DFT results

VAsBr, atomically thin sheet, +2% biaxial strain in its plane
functional: DFT-PBEsol
remark: doubtful
work function: 4.17 eV

SnSSe, atomically thin sheet
functional: PBEsol+SOC
remark: doubtful
work function: 5.44 eV

TaIrTe4, atomically thin sheet, +1% biaxial strain in its plane
functional: DFT (LDA)
work function: 4.77 eV

HfNbSe4, atomically thin sheet
functional: DFT-r2SCAN
work function: 5.11 eV